DFT results

We ran PET-OMat-S (machine-learned potential) on monoclinic nickel arsenide Ni5As (No. 12) (remark: without LO-TO splitting) and found that its highest zone-center phonon is 300 cm⁻¹.

When a La_Ba center in trigonal intermetallic BaMgAu2Al2 (No. 164) (1 in every 9 substituted) is calculated with MS-B86bl, the density of states within about 0.4 eV of the Fermi level is 0.431 states/eV per atom.

When a Pb_In center in trigonal indium selenide In2Se (No. 164) (1 in every 18 substituted) is calculated with r2SCAN meta-GGA, the density of states within about 0.4 eV of the Fermi level is 0.283 states/eV per atom.

When monoclinic palladium sulfide Pd5S2 (No. 15) is calculated with PET-OMAD-S (machine-learned potential), the bulk modulus is 150 GPa.

When a v_V[0] center in orthorhombic intermetallic VCu5Al2 (No. 47) (32-atom simulation cell) is calculated with r2SCAN meta-GGA, the mean outward shift of the defect site's first shell of neighbours is -0.179 Å and the largest shift of a host atom is 0.202 Å.

We ran GGA-PBEsol on orthorhombic calcium copper oxide CaCuO2 (No. 63) and found that its volume is 12.3 Å³ per atom.

When a V_B[0] center in tetragonal Sc3BC3 (No. 123) (28-atom simulation cell) is calculated with HSE06 hybrid DFT, the density of states within about 0.4 eV of the Fermi level is 0.218 states/eV per atom.

When a Sn_Co center in C15 Co2Ti (1 in every 16 substituted) is calculated with HSE06 hybrid DFT, the density of states within about 0.4 eV of the Fermi level is 0.869 states/eV per atom.

When a sheet of LuInI6 (C2) (2 layers) is calculated with SCAN, the calculated smallest direct gap is 2.149 eV.

We ran PET-OMat-S (machine-learned potential) on a N_C center in hexagonal titanium platinum carbide Ti3PtC2 (No. 194) (1 in every 16 substituted) and found that its substitution energy is -1.92 eV.

When a Pb_In center in cubic intermetallic NbMn4In (No. 216) (1 in every 4 substituted) is calculated with PBEsol+DMFT, the largest lasting moment of a d shell in the paramagnet is 1.015 μB and the largest instantaneous moment of a d shell is 2.239 μB.

When a V_Se[0] center (site 2 of 3) in trigonal ordered TaMoS2.5Se1.5 (No. 156) (48-atom simulation cell) is calculated with rVV10 (remark: doubtful: the cells may differ in a second way, such as a distortion that only some of them made, so their differences needn't come from the stated change), the density of states within about 0.4 eV of the Fermi level is 0.449 states/eV per atom.